Simulation summary

compound  system  theory  remark  result
In adsorbed on free-standing single-layer GaS  -  r2SCAN+rVV10 with spin–orbit coupling  such values missed their lab check  (+/0) donor level above the valence band 2.19 eV; (+/0) donor level below the conduction band 0.61 eV; charge-state transition energy E(+1/0) on the absolute vacuum scale -4.30 eV; (0/−) acceptor level above the valence band 2.44 eV; (0/−) acceptor level below the conduction band 0.36 eV; charge-state transition energy E(0/-1) on the absolute vacuum scale -4.05 eV
Ru(0001), with a quarter layer of O in hcp hollows (2×2)  band of the antisymmetric Ru-O stretch of O bonded to four Ru (the higher in wavenumber of 2 such; one mode per cell) at the reacting site after the step RuCp2 → Ru(C5H5)* + C5H5*, 1.0 nm² cell  r2SCAN+rVV10  the product may have lower forms  mean length of the bonds involved in the stretch 2.029 Å; longitudinal Cartesian force constant between the bonded atoms 6.2 eV/Å²
amorphous indium gallium zinc oxide with an atomic ratio of In:Ga:Zn = 1:3:6  O atom (of a hydroxyl; neighbours Ga at 1.96 Å (which has 5 O), Zn at 2.11 Å (5 O); H at 0.981 Å; 0.98 Å from the defect) at interstitial H (charge -1; as a hydroxyl; nearest metals Ga at 2.5 Å, Zn at 2.7 Å, Ga at 2.8 Å, Zn at 2.9 Å and In at 2.9 Å)  LAK on r2SCAN geometries  such values missed their lab check; a learned potential made the glass; metals trap two of the electrons, and in HSE06 such forms are almost never as stable as charge +1; includes a lasting rearrangement of the glass  ¹⁷O NMR quadrupolar coupling parameter C_Q -5.00 MHz; quadrupolar asymmetry 0.56
OH⁻ + N(CH3)4⁺ cleavage of the Si-O bond, borosilicate glass cluster model Si(OH)3-OB(OH)2, in water  3 additional explicit water molecules, 1 M preassociated etchant, associative pathway  LC-ωPBE-D3(BJ)/SMD//B3LYP-D4  this method missed its lab check  G(reactant complex) − G(separated reactants) at 25 °C -28.2 kJ/mol; ΔG‡(TS1) relative to separated reactants (Si–O formation + 2 H transfers, 25 °C) 29.0 kJ/mol; ΔG(INT) vs. separated reactants (adduct, 25 °C) -5.8 kJ/mol; ΔG of TS2 vs. separated reactants (Si–O cleavage, 25 °C) 13.3 kJ/mol; ΔG of the product complex vs. separated reactants (25 °C) -30.8 kJ/mol
initially clean Ta(110) after adsorption of 13.0 Cl atoms per nm²  surface unit cell of 0.92 nm²  rev-vdW-DF2//r2SCAN+rVV10  r2SCAN+rVV10 missed its lab check on level shifts  work function 4.04 eV; ΔΦ relative to the unmodified surface -0.90 eV
Zr-site K in amorphous ZrB2  avg. over sites  RPBE on r2SCAN geometries  not checked against measurements; a learned potential made the glass; only 2 sites gave a value; sites were chosen for an easy hop of the host's atom  migration barrier into a neighboring Zr vacancy 0.33 eV; activation energy offset from zirconium self-diffusion by vacancy hopping (migration energy difference minus vacancy binding energy) -1.83 eV
initially bare tetragonal SrTiO3(001), TiO2-ended, after adsorbing 5.0 HF per nm²  removal of one surface atom as TiF4(g), 1.21 nm² cell  HSE06//r2SCAN+rVV10  not checked against measurements; a rebuilt layer, which a real surface needn't reach; an upper bound  ΔE_removal at the most favorable site found, with any ligands drawn from the surface 5.00 eV
Si on Ga's site with added H near the interface of Al2O3 on Al0.25Ga0.75N(0001)  in the Al0.25Ga0.75N, 3.4 Å away from interface 1 with Al2O3, gallium face (0001)  DFT-HSE06  one site in one model; the passivant doesn't stay bonded at the defect; this method missed its lab check  A_iso(69Ga) of the atom with the highest spin population, q = +1 3088.3 MHz
free-standing fluorite-type CeO2 (Fm-3m) nanosheet with (111) faces and 6 cation layers  1×2 cell, bare faces, 2 gadolinium in place of cerium and 1 oxygen vacancy per 102 Å² cell, dopants in the middle layers  r2SCAN+rVV10  not checked against measurements; the k-mesh can miss a band edge; 4f levels left out  depth of the valence band maximum below the higher of the two surface vacuum levels 6.62 eV; ionization energy of the surface with the lower vacuum level 6.51 eV; electron affinity of the surface with the higher vacuum level 4.56 eV; lower-vacuum-level-side electron affinity 4.44 eV; calculated bandgap (counting any surface states) 2.06 eV
the aqueous equilibrium [Ag(C2H7NO)(H2O)]⁺ + C2H7NO ⇌ [Ag(C2H7NO)2]⁺ + H2O  ligand, in any protonation state: ethanolamine  r2SCAN-D4/SMD//B3LYP-D4 with no outer waters  the same calculation in ωB97M-V/SMD missed its lab check; the method's mean absolute error on like measurements is 10.1 log units  log K for binding at 25 °C 7.1
adsorbate-free W(110)  C atom (bonded to 3 H and N; one of 2 alike) of intact adsorbed HNMe2, surface concentration Γ = 0.88 nm⁻²  r2SCAN+rVV10  -  shortest C-H bond distance 1.09 Å; longest C–H bond 1.10 Å; d(C–N) 1.48 Å; height z (z = 0 at the top heavy atom of the adsorbate-free surface) 3.1 Å
amorphous InGaZnO4 capped with amorphous SiO2 (model no. 2)  Si atom (bonded to 4 O at 1.59 to 1.68 Å; 2.3 Å from the defect's centre; 2.5 Å into the amorphous SiO2 from the interface) at interstitial H (charge +1; 2.8 Å into the amorphous SiO2 from the interface) in a stack  PBEsol ΔSCF on HSE06 geometries  atoms' shifts narrowly missed their lab check; one small model of the interface; the frozen core made Si's shifts 12% too large in test molecules  Si 2p BE shift vs. the same atom without the defect 1.42 eV; initial-state part of the defect-induced Si 2p BE shift (same atom, with vs. without the defect) 1.33 eV; final-state contribution to the Si 2p core-level shift relative to the same atom without the defect 0.09 eV
a-In-Mg-O (In:Mg = 5:1) containing an H_i defect  average for O sites with 4 In nearest neighbors  DFT-r2SCAN  a learned potential made the glass; not checked against measurements  ΔE relative to the O-site average, q = +1 0.12 eV
amorphous In-Zn oxide (In:Zn = 1:3)  In atom (bonded to 5 O; 2.60 Å from the defect) at interstitial H (charge +1; as a hydroxyl; nearest metals Zn at 2.3 Å, Zn at 2.4 Å, In at 2.6 Å, In at 2.8 Å and In at 2.9 Å)  DFT-r2SCAN  not checked against measurements; a learned potential made the glass; without the cell's charged background, about 0.2 eV higher per unit of positive charge; with the core hole its sign may differ  initial-state In 1s core-level binding energy shift relative to the In average in the defect-free film 0.32 eV; In 1s BE shift (initial state only, same atom, defective minus pristine) 0.26 eV
amorphous In-Ga-Zn oxide (In:Ga:Zn = 2:3:1)  O atom (bonded to 1 In and 2 Ga; 3.19 Å from the defect) at an O vacancy holding two H (charge +2; as one H on metal and a hydroxyl; the missing O was bonded to 2 In and 2 Ga; nearest metals Ga at 1.9 Å, Ga at 2.4 Å, In at 2.5 Å, In at 3.0 Å and In at 3.4 Å)  LAK on r2SCAN geometries  such values missed their lab check; a learned potential made the glass  ¹⁷O NMR quadrupolar coupling parameter C_Q 5.61 MHz
calcium-doped ZrO2 in the polar Pca2_1 phase, Ca on 6.25% of cation sites with compensating V_O on 3.12% of O sites  (111) film, biaxial strain ε = 0%, one quasi-random cation arrangement in a Zr30Ca2O62 cell  DFT-r2SCAN  not checked against measurements; the polar phase is strongly distorted  cell parameter a 5.235 Å; b lattice parameter 5.106 Å; c-axis lattice constant 5.159 Å
diamond(100)-(2×1), with one H on each dimer atom, after adsorbing 2.0 O per nm²  removal of one surface atom as CO2(g), 1.01 nm² cell  rev-vdW-DF2//r2SCAN+rVV10  not checked against measurements; a rebuilt layer, which a real surface needn't reach; an upper bound  ΔE_removal at the most favorable site found, with any ligands drawn from the surface 1.96 eV
the reaction Mo(PF3)6* → Mo(PF3)5* + PF3* on Mo(110) precovered with 4.6 H per nm²  1.75 nm² cell  RPBE//rev-vdW-DF2  any barrier to entering the layer is left out; only an estimate, as no saddle converged  transition-state energy relative to the gas-phase reactant 1.20 eV
amorphous indium gallium zinc oxide with an atomic ratio of In:Ga:Zn = 1:3:2  O atom (bonded to 1 In and 2 Ga at 1.84 to 2.10 Å), undefected host, quenched structure no. 8  r2SCAN with semicore states  such values missed their lab check; a learned potential made the glass  ¹⁷O NMR quadrupolar coupling parameter C_Q 5.49 MHz
indium zinc oxide (amorphous, 1 In per 5 Zn)  O atom (neighbours Zn at 2.03 Å (which has 4 O), In at 2.15 Å (5 O), In at 2.21 Å (5 O), In at 2.28 Å (6 O); 2.7 Å from the defect) at an O vacancy (charge 0; the missing O was bonded to 1 In and 3 Zn; nearest metals Zn at 1.7 Å, Zn at 1.8 Å, Zn at 2.1 Å, In at 2.2 Å and Zn at 2.9 Å), 1 eV broadening applied, energy calibrant: measured ZnO peak  LAK with a full core hole on r2SCAN geometries  not checked against measurements; a learned potential made the glass; it may ionize in a larger cell  X-ray absorption cross-section σ at O K-edge peak 1 of 3 1.04 Mb; X-ray absorption cross-section σ at the 2nd of 3 O K-edge peaks 0.73 Mb; oxygen K-edge X-ray absorption cross section at peak 3 of 3 0.48 Mb
Co diffusion along the coincidence interface of Ru(0001) with β-Si3N4(0001)  25:3 surface unit cells, twist angle 30°, in-plane strain in Si3N4 of 2.6% and 2.6%  DFT-r2SCAN  this method missed its lab check; an idealized interface  Em of the substitutional Co–Ru vacancy pair along [2-1-10] 2.41 eV; Em of the substitutional Co–Ru vacancy pair along [01-10] 2.41 eV; Em(Co_i) along [2-1-10], interstitial or interstitialcy 1.95 eV; Em(Co_i) along [01-10], interstitial or interstitialcy 1.95 eV
SiO2 on the polar faces of GaN  O atom (bonded to 1 Si at 1.66 Å and 2 Ga at 1.93 to 2.02 Å; 2.9 Å from the defect's centre; 0.6 Å into the amorphous SiO2 from the interface at the Ga face (0001) of GaN) at an N vacancy with added F (charge +2; 1.4 Å into the GaN from the interface at the Ga face (0001) of GaN) in a stack  r2SCAN ΔSCF on HSE06 geometries  atoms' shifts narrowly missed their lab check; one small model of the interface  O 1s binding energy shift relative to the average inside the defect-free amorphous SiO2 0.63 eV
(10-10) face of GaN with one F adsorbed on each topmost Ga site and one H on each topmost N site  etch step *Ga + *NH + HCl(g) + H2O(g) → *Ga-Cl + *NH-H + H2O(g) (HCl splitting its H-Cl bond over Ga and NH, with H2O as the proton's relay), 0.99 nm² supercell  r2SCAN+rVV10  the product has a lower form  highest occupied energy level of the slab relative to vacuum after the reaction step and removal of any gaseous product -8.24 eV; slab LUMO energy vs. vacuum after reaction, with any gas-phase product removed -5.35 eV; change in perpendicular dipole moment per cell from the starting surface to the end of the step (positive towards the vacuum, any evolved gas removed) -0.09 e Å
reaction Rh(chd)* → Rh(cyclo[CH2CHCHCHCHCH])* + H* on Rh(100)  chd: 1,3-cyclohexadiene  rev-vdW-DF2  this method missed its lab check  forward activation barrier from the adsorbed reactant 0.77 eV